Calculated properties

Formula & Symmetry & Case & Method & Result \\
\hline
Gd₃Mg₅Ag & P6̄2m, hexagonal & - & GGA-PBE & K0 41 GPa \\
Be₃Sc₂O₃(BO₃)₂ & R3, rhombohedral & - & r²SCAN & volume per atom 9.2 Å³/atom \\
NiSbO₄ & I4₁md, tetragonal & - & r²SCAN+U & volume per atom 10.6 Å³/atom \\
MnI2·2H2O & C2/m & - & r²SCAN+U+rVV10 & largest atom-resolved magnetic moment 4.17 μB; magnetization 0.00 T; energy of the lowest non-ferromagnetic order relative to the ferromagnetic state -3 meV per magnetic atom \\
CrGeO3(OH) & Pm & - & r²SCAN & density ρ 5.28 g/cc; energy relative to competing phases 26 meV atom⁻¹; E_coh per atom 4.87 eV per atom \\
YScGe & R3m, rhombohedral & - & r²SCAN & volume per atom 27.4 Å³/atom \\
KPbSb & P63mc & - & r²SCAN & net magnetization 0.00 μB/atom \\
CsRbBr2 & R-3m & - & G0W0@r²SCAN & calculated smallest vertical QP gap minus fundamental QP gap (G₀W₀ without e–h interaction) 0.00 eV \\
Be₇BP₃ & Amm2, orthorhombic & - & r²SCAN+rVV10 & ΔHf -0.22 eV per atom \\
NaTl₂ & I4/mmm, tetragonal & - & r²SCAN & calculated bandgap 0.00 eV \\
La₂MgFeO₆ & P2₁/c, monoclinic & - & GGA-PBE & net magnetization 0.20 μB/atom \\
ScNbC₂ & P4/mmm, tetragonal & no spin & r²SCAN & calculated bandgap 0.00 eV \\